Crystal; Symmetry; System; Functional; Result
Ga₃IrMg₂; P6₃/mmc; (112̄0) facet; r²SCAN; surface energy 0.98 J/m^2
Cd₅SSe₄; I4̄; -; r²SCAN; "density ρ 5.38 g/cm^3; energy above the lowest-energy combination of other phases 3 meV atom⁻¹; cohesive energy E_c 2.61 eV/atom"
In₂MgTe₄; I4̄; neutral In monovacancy; r²SCAN; change in total supercell magnetisation on introducing a vacancy 1 Bohr magnetons
PrZnGe; P63/mmc; (10-14) surface; r²SCAN; surface energy 1.07 J/m^2
wolframite-type InO₄V; -; (111̄) facet; r²SCAN; surface energy 0.80 J/m^2
CdGaSbTe; R3m; -; HSE06+D3; E_form -0.28 eV/atom
PtSiSr; P2₁3; (100) facet; r²SCAN; WF 3.30 eV
CaYRh4; F-43m; -; r²SCAN; "shear modulus 62 GPa; Young's modulus 163 GPa"
SbScZr; P4/nmm; spin-restricted; r²SCAN; "density ρ 6.14 g/cm^3; cohesive energy E_c 4.93 eV/atom; Fermi-level density of states 0.901 per eV per atom"
CsS₂Yb; P6₃/mmc; -; r²SCAN+rVV10; magnetic moment 0.00 μB per atom
BPt₃Zn; R3̄m; -; r²SCAN; "shear modulus 67 GPa; Young's modulus 178 GPa"
IS₄V; C2/c; -; r²SCAN; magnetic moment 0.00 μB per atom